DFT results

We ran PBEsol on SnSi2N4 [Pm] and found that its incompressibility is 145 GPa.

We ran r2SCAN on a (110) film of CoCuAl2 (about 10 Å thick, with Ni for the outermost Al) and found that its net magnetization is 0.4 μB per atom.

When In4GaBP3As3 [Cm] is calculated with LDA (remark: doubtful: the gap is so narrow that the bands may be inverted), the electron band mass is 0.04 m_e.

When the ordered In0.5Ga0.5N(11-20) surface [P3m1] (d_slab = 10.1 Å) is calculated with r2SCAN+rVV10, the electron affinity is 4.6 eV.

When a sheet of 2H-WSSe [P63mc] (2 layers) is calculated with PBE0@PBE (remark: doubtful), the electron affinity is 2.7 eV.

We ran PBEsol on the (001) surface of marcasite FeTe2 [Pnnm] (3.8 Å film) and found that its γ_surf is 0.9 J/m2.

When a nanosheet of SnSb2Te4 [R-3m] (2-layer-thick film) is calculated with rev-vdW-DF2, the ionization potential is 4.9 eV.

When a (001)-oriented slab of Sr2MnO4 (approx. thickness 12 Å, Ba instead of the outermost Sr) is calculated with PBE, the maximum site-projected spin moment is 2.617 Bohr magnetons.

When a sheet of Sn3PtSe8 [C2/m] (1 layer) is calculated with PBE0@PBE, the ionization potential is 6.7 eV.

We ran revPBE+D3(BJ) on MgSiO3 [C2/m] (remark: doubtful) and found that its harmonic mean of the directional hole effective masses is 7.811 m_e.

We ran LDA on the (100) surface of NaZn2Ga2 [I4/mmm] (5.9 Å film) and found that its γ_surf is 0.8 J/m2.

We ran LDA on a neutral N monovacancy (site 1 of 3) in Ta2Mo2CN3 [P3m1] (periodic cell with 32 atoms) and found that its average DOS within approximately ±0.4 eV of the Fermi level is 0.423 states/eV per atom.